Simulation summary

Ba3SiTeSe4 (space group P4/ncc) | r2SCAN | magnetic moment: 0.00 μB/atom
monoclinic LiAl3SiB2O10 (space group P21) | r2SCAN | magnetic moment: 0.00 μB/atom
AlTaO4 (space group C2/m) | r2SCAN | magnetic moment: 0.00 μB/atom
cubic HfCo15Ga16 (space group Fm-3m) | r2SCAN | magnetic moment: 0.06 μB/atom
CaLaPd2Sb (space group Imm2) | r2SCAN | magnetic moment: 0.00 μB/atom
Y2MgGeO6 (space group P21/c) | r2SCAN | magnetic moment: 0.00 μB/atom
monoclinic H4Si3O4 (space group P21) | r2SCAN+D4 | magnetic moment: 0.00 μB/atom
La2RhCu2 (space group Cmcm) | r2SCAN | magnetic moment: 0.00 μB/atom
Cd31TcTe24Se8 (space group Cmm2) | r2SCAN+rVV10 | magnetic moment: 0.00 μB/atom
tetragonal Na8GdGa5Ge6O24(BH4)2 (space group P-4) | PBE0 (remark: the magnetic order is undecided) | magnetic moment: 0.13 μB/atom
orthorhombic Sr3LaAl8 (space group Pmma) | BEEF-vdW | magnetic moment: 0.00 μB/atom
monoclinic Na3Al(HPO4)(PO4)(OH) (space group C2/m) | r2SCAN | magnetic moment: 0.00 μB/atom